Calculated properties

compound, system, method, remark, result
B at the Σ13 symmetric tilt grain boundary of fcc Cu with boundary plane (320) and tilt axis [001], 1 solute atom per 0.69 nm², DFT (r2SCAN), only its sign was checked against measurements, "effect of solute on work of separation, per solute atom, Rice-Wang (positive = cohesion-enhancing, negative = embrittling), ground-state solute site on either fracture surface 0.51 eV; ΔW_sep per unit area with the solute on its preferred fracture surface, at the most stable site 0.12 J/m²"
lithium at the Σ9 (114)[1-10] symmetric tilt grain boundary in bcc molybdenum, 1 solute atom per 0.84 nm², DFT (PBEsol), only its sign in r2SCAN was checked against measurements, "Rice-Wang change in work of separation per solute atom, solute left in its as-cleaved position (negative if embrittling) -1.22 eV"
Ru_Al at the CSL interface between NiAl(110) and bcc Ta(110), "Γ = 1/0.70 atoms/nm², 2:3 interface supercell, twisted by 0°, Ta lattice strained 0.1% and 0.1%", DFT (PBEsol), "the same calculation in r2SCAN missed its lab check; an idealized interface, with no sites tried inside the Ta; the conductor would break within itself first", "Rice-Wang change in cleavage work per impurity atom (negative when embrittling), impurity left on the Ta side of the cleaved interface 1.74 eV"
C at the Σ5 (310)[001] symmetric tilt grain boundary in fcc Au, one solute atom per 0.54 nm², RPBE, only its sign in r2SCAN was checked against measurements; may depend strongly on the coverage, "effect of solute on work of separation, per solute atom, Rice-Wang (positive = cohesion-enhancing, negative = embrittling), ground-state solute site on either fracture surface -0.31 eV"
interstitial N at the coincidence interface of Si-terminated NiSi2(111) with O-terminated α-quartz SiO2(0001), "one solute per 0.88 nm² of interface, lattice-matched at 7:4 surface cells with a 19.1° twist, mismatch strain of 2.4% and 2.4% taken up by SiO2", RPBE, "the same calculation in r2SCAN missed its lab check; an idealized interface, with no sites tried inside the SiO2; the partner has distorted; may depend strongly on the coverage; the conductor would break within itself first; the bare oxygen-rich face may have a lower form", "ΔW_sep per solute atom (Rice-Wang), solute on the NiSi2 fracture surface, negative for embrittlement 0.20 eV"
Al substituting for Si at the coincidence interface of Si-terminated NiSi2(111) with N-terminated TiN(111), "one solute atom per 0.88 nm², matched at 7:12 surface cells, rotated by 10.9°, TiN strained by -2.8% and -2.8%", DFT (PBEsol), "the same calculation in r2SCAN missed its lab check; an idealized interface, with no sites tried inside the TiN; the conductor would break within itself first; the fracture surfaces are metastable", "ΔW_sep per solute atom (Rice-Wang), solute on the NiSi2 fracture surface, negative for embrittlement -0.05 eV"
F solute at the Σ3 (111)[1-10] STGB in fcc Al, 1 solute atom per 0.83 nm², RPBE, only its sign in r2SCAN was checked against measurements, "effect of solute on work of separation, per solute atom, Rice-Wang (positive = cohesion-enhancing, negative = embrittling), ground-state solute site on either fracture surface -1.66 eV"
In at the (11-21)[1-100] symmetric tilt grain boundary in hcp Ru, one solute atom per 0.84 nm², DFT (PBEsol), only its sign in r2SCAN was checked against measurements, "effect of solute on work of separation, per solute atom, Rice-Wang (positive = cohesion-enhancing, negative = embrittling), ground-state solute site on either fracture surface -2.58 eV"
magnesium segregated at the Ru(0001)∥Si-terminated 3C-SiC(111) coincidence interface, "one solute per 0.76 nm² of interface, lattice-matched at 4:3 surface cells with a 30° twist, mismatch strain of 1.4% and 1.4% taken up by SiC", RPBE, "the same calculation in r2SCAN missed its lab check; an idealized interface, with no sites tried inside the SiC", "Rice-Wang change in cleavage work per impurity atom (negative when embrittling), impurity left on the Ru side of the cleaved interface -0.47 eV"
Al-site Sn at the [1-10] symmetric tilt Σ3 (111) grain boundary in CsCl-type RuAl, 1 solute atom per 0.62 nm², RPBE, not checked against measurements; the fracture surfaces are metastable, "effect of solute on work of separation, per solute atom, Rice-Wang (positive = cohesion-enhancing, negative = embrittling), ground-state solute site on either fracture surface -1.34 eV"
antimony substituted for silicon at the coincidence interface between silicon-terminated CoSi2(111) and titanium (0001), "Γ = 1/0.86 atoms/nm², 7:12 interface supercell, twisted by 10.9°, Ti lattice strained -2.2% and -2.2%", RPBE, "the same calculation in r2SCAN missed its lab check; an idealized interface, with no sites tried inside the Ti; the partner has distorted; the fracture surfaces are metastable; the interface was relaxed in a higher electronic state; the conductor would break within itself first", "ΔW_sep per solute atom (Rice-Wang), solute on the CoSi2 fracture surface, negative for embrittlement -1.68 eV"
O at the Σ19 symmetric tilt grain boundary of bcc W with boundary plane (116) and tilt axis [1-10], 1 solute atom per 0.62 nm², RPBE, only its sign in r2SCAN was checked against measurements, "effect of solute on work of separation, per solute atom, Rice-Wang (positive = cohesion-enhancing, negative = embrittling), ground-state solute site on either fracture surface -1.88 eV"
interstitial F at the coincidence interface of tetragonal MoSi2(110) with two sheets of graphene, "one solute per 0.71 nm² of interface, 4:13 surface-cell match, rotation angle 13.9°, graphene under 2.1% and 1.8% in-plane strain", r2SCAN+rVV10, "the same calculation in r2SCAN missed its lab check; an idealized interface, with no sites tried inside the graphene", "ΔW_sep per solute atom (Rice-Wang), solute on the MoSi2 fracture surface, negative for embrittlement -0.69 eV; change in work of separation per unit area, solute on the MoSi2 fracture surface -0.16 J/m²"
"W-site Co at the commensurate tetragonal WSi2(110)/TiN(111) heterointerface, Ti-terminated on the TiN side", "one solute per 0.71 nm² of interface, lattice-matched at 4:9 surface cells with a 0.2° twist, mismatch strain of 1.2% and 0.4% taken up by TiN", DFT (PBEsol), "the same calculation in r2SCAN missed its lab check; an idealized interface, with no sites tried inside the TiN; the conductor would break within itself first", "ΔW_sep per solute atom (Rice-Wang), solute on the WSi2 fracture surface, negative for embrittlement -0.64 eV"
Ir-site Ag at the [1-10] symmetric tilt Σ3 (111) grain boundary in CsCl-type IrAl, 1 solute atom per 0.62 nm², RPBE, not checked against measurements; the fracture surfaces are metastable, "effect of solute on work of separation, per solute atom, Rice-Wang (positive = cohesion-enhancing, negative = embrittling), ground-state solute site on either fracture surface -1.97 eV"
Ge substituting for Cu at the Σ5 (310)[001] symmetric tilt grain boundary in θ-CuAl2, one solute atom per 0.91 nm², RPBE, not checked against measurements, "effect of solute on work of separation, per solute atom, Rice-Wang (positive = cohesion-enhancing, negative = embrittling), ground-state solute site on either fracture surface -1.16 eV"
"Ga at the Cu/β-Si3N4 coincidence phase boundary, (111) plane of Cu against (0001) plane of β-Si3N4", "one solute per 0.50 nm² of interface, lattice-matched at 9:1 surface cells with a 0° twist, mismatch strain of -0.3% and -0.3% taken up by Si3N4", DFT (r2SCAN), "this method missed its lab check; an idealized interface, with no sites tried inside the Si3N4; the fracture surfaces are metastable; may not be fully relaxed; the conductor would break within itself first; holds only for this coverage, as the guest rebuilds the face; includes a transfer of charge that parted faces wouldn't have", "ΔW_sep per solute atom (Rice-Wang), solute on the Si3N4 fracture surface, negative for embrittlement -0.93 eV; change in work of separation per unit area, solute on the Si3N4 fracture surface -0.30 J/m²"
W impurity at the coincidence-matched Rh(111)/bilayer-graphene heterointerface, "one solute per 0.81 nm² of interface, 13:16 surface-cell match, rotation angle 13.9°, graphene under -1.6% and -1.6% in-plane strain", r2SCAN+rVV10, "the same calculation in r2SCAN missed its lab check; an idealized interface, with no sites tried inside the graphene; the host has moments that may be an artifact", Rice-Wang strengthening potency per solute atom for solute remaining on graphene after fracture (negative for an embrittler) 9.36 eV; ΔW_sep/A with the solute on the graphene cleavage surface 1.86 J/m²
O impurity at the coincidence-matched Mo(110)/bilayer-graphene heterointerface, "one solute per 1.12 nm² of interface, 16:22 surface-cell match, rotation angle 6.2°, graphene under -0.1% and -2.6% in-plane strain", r2SCAN+rVV10, "the same calculation in r2SCAN missed its lab check; an idealized interface, with no sites tried inside the graphene", Rice-Wang strengthening potency per solute atom for solute remaining on graphene after fracture (negative for an embrittler) 4.24 eV; ΔW_sep/A with the solute on the graphene cleavage surface 0.61 J/m²
substitutional S on the Si site at the Si-terminated NiSi2(111)/Ta-terminated WC-type TaN(0001) coincidence interface, "one solute per 0.88 nm² of interface, lattice-matched at 7:12 surface cells with a 10.9° twist, mismatch strain of -1% and -1% taken up by TaN", DFT (PBEsol), "the same calculation in r2SCAN missed its lab check; an idealized interface, with no sites tried inside the TaN; the conductor would break within itself first", "ΔW_sep per solute atom (Rice-Wang), solute on the TaN fracture surface, negative for embrittlement -2.91 eV"
Al-site Mg at the [1-10] symmetric tilt Σ3 (111) grain boundary in CsCl-type NiAl, 1 solute atom per 0.57 nm², RPBE, not checked against measurements; the fracture surfaces are metastable, "effect of solute on work of separation, per solute atom, Rice-Wang (positive = cohesion-enhancing, negative = embrittling), ground-state solute site on either fracture surface -0.66 eV"
interstitial F at the coincidence interface of tetragonal MoSi2(110) with N-terminated wurtzite AlN(000-1), "one solute per 0.71 nm² of interface, lattice-matched at 4:9 surface cells with a 0.1° twist, mismatch strain of -2.8% and -3.1% taken up by AlN", RPBE, "the same calculation in r2SCAN missed its lab check; an idealized interface, with no sites tried inside the AlN; a lower, rearranged form isn't counted; a lower, rearranged form on a fracture surface isn't counted; the conductor would break within itself first; the fracture surfaces are metastable; includes a transfer of charge that parted faces wouldn't have", "ΔW_sep per solute atom (Rice-Wang), solute on the AlN fracture surface, negative for embrittlement 0.08 eV"
Mg at the Cu(111)/N-terminated wurtzite AlN(000-1) coincidence interface, "one solute per 0.72 nm² of interface, lattice-matched at 13:9 surface cells with a 13.9° twist, mismatch strain of -2.2% and -2.2% taken up by AlN", RPBE, "the same calculation in r2SCAN missed its lab check; an idealized interface, with no sites tried inside the AlN; the cell's two interfaces act on each other across the thin layer; the fracture surfaces are metastable; the conductor would break within itself first", "Rice-Wang change in cleavage work per impurity atom (negative when embrittling), impurity left on the Cu side of the cleaved interface 0.78 eV"
Cu on the Al site at the coincidence interface between RhAl(110) and O-terminated α-quartz SiO2(0001), "one solute per 1.25 nm² of interface, lattice-matched at 10:6 surface cells with a 0° twist, mismatch strain of 0.9% and -1.1% taken up by SiO2", RPBE, "the same calculation in r2SCAN missed its lab check; an idealized interface, with no sites tried inside the SiO2; the partner has distorted; the conductor would break within itself first; the fracture surfaces are metastable; the bare oxygen-rich face may have a lower form", "ΔW_sep per solute atom (Rice-Wang), solute on the RhAl fracture surface, negative for embrittlement -1.36 eV"
interstitial O at the Σ5 (210)[001] symmetric tilt grain boundary in rock-salt TiN, 1 solute atom per 0.80 nm², DFT (PBEsol), not checked against measurements, "effect of solute on work of separation, per solute atom, Rice-Wang (positive = cohesion-enhancing, negative = embrittling), ground-state solute site on either fracture surface -1.09 eV"
interstitial F at the metastable form of the coincidence interface of RuAl(110) with O-terminated α-quartz SiO2(0001), "one solute per 1.26 nm² of interface, lattice-matched at 10:6 surface cells with a 0° twist, mismatch strain of 1.1% and -1% taken up by SiO2", RPBE, "the same calculation in r2SCAN missed its lab check; an idealized interface, with no sites tried inside the SiO2; the partner has distorted; the clean interface may be only metastable; the host has moments that may be an artifact; the interface was relaxed in a higher electronic state; the fracture surfaces are metastable; the conductor would break within itself first; the bare oxygen-rich face may have a lower form", "ΔW_sep per solute atom (Rice-Wang), solute on the RuAl fracture surface, negative for embrittlement -1.09 eV"
Cr at the coincidence-site interface formed by Ru(0001) and WC-structure TaN(0001) with Ta termination, "one solute per 1.01 nm² of interface, lattice-matched at 16:13 surface cells with a 13.9° twist, mismatch strain of 2.2% and 2.2% taken up by TaN", DFT (r2SCAN), "this method missed its lab check; an idealized interface, with no sites tried inside the TaN; the host has moments that may be an artifact; the conductor would break within itself first", "ΔW_sep per solute atom (Rice-Wang), solute on the TaN fracture surface, negative for embrittlement 0.02 eV; change in work of separation per unit area, solute on the TaN fracture surface 0.00 J/m²"
interstitial boron atom at the commensurate interface between tetragonal MoSi2(110) and the N-terminated (0001) surface of WC-type TaN, "one solute per 0.71 nm² of interface, lattice-matched at 4:9 surface cells with a 0.1° twist, mismatch strain of 2.8% and 2.5% taken up by TaN", DFT (r2SCAN), "this method missed its lab check; an idealized interface, with no sites tried inside the TaN; the host has moments that may be an artifact; the fracture surfaces are metastable", "ΔW_sep per solute atom (Rice-Wang), solute on the TaN fracture surface, negative for embrittlement -0.47 eV; change in work of separation per unit area, solute on the TaN fracture surface -0.11 J/m²"
Sc-segregated Mo(110)/Ru(0001) coincidence interface, "Γ = 1/1.05 atoms/nm², 15:16 interface supercell, twisted by 24.7°, Ru lattice strained 3% and 0.9%", DFT (PBEsol), "the same calculation in r2SCAN missed its lab check; an idealized interface, with no sites tried inside the Ru", "Rice-Wang change in cleavage work per impurity atom (negative when embrittling), impurity left on the Ru side of the cleaved interface -0.98 eV"
Pd at the Σ3 (112)[1-10] symmetric tilt grain boundary in fcc Rh, one solute atom per 0.71 nm², RPBE, only its sign in r2SCAN was checked against measurements, "Rice-Wang change in work of separation per solute atom, solute left in its as-cleaved position (negative if embrittling) -0.13 eV"
Mn substituting for Si at the coincidence interface of B20 CoSi(001) with Ti-terminated TiN(111), "one solute atom per 1.15 nm², matched at 6:15 surface cells, rotated by 0°, TiN strained by 1.5% and -2.4%", RPBE, "the same calculation in r2SCAN missed its lab check; an idealized interface, with no sites tried inside the TiN; the interface was relaxed in a higher electronic state; the conductor would break within itself first", "ΔW_sep per solute atom (Rice-Wang), solute on the TiN fracture surface, negative for embrittlement 1.96 eV"